PBEsol run on cubic BiFePb2O6 [Fm-3m, No. 225], under 5 GPa pressure (remark: not the ground state) finished: volume = 13 Å³/atom
SevenNet-l3i5 (machine-learned potential) run on rhombohedral MoZrLi2O6 [R-3, No. 148] finished: volume = 11 Å³/atom